Calculated properties

Calculations on one H2 molecule on free-standing pristine monolayer 1H-MoS2 (at the physisorption minimum) with r2SCAN+rVV10 yield a center-of-mass height h_COM measured from the sheet midplane of 4.67 angstrom, a tilt of the molecule's axis away from the membrane normal of 87 deg, a Bader charge of the molecule of 0.00 e, a minimum molecule–sheet distance d(H_mol–S_sheet) of 3.40 angstrom, a H–H bond length of the molecule of 0.743 angstrom and a maximum atomic displacement in the sheet of 0.00 angstrom.